CdPbSSe in P6$_{3}$mc, -2.25% axial strain along [0001] at fixed cross-section | DFT-HSE06 | calculated smallest direct gap: 1.950 eV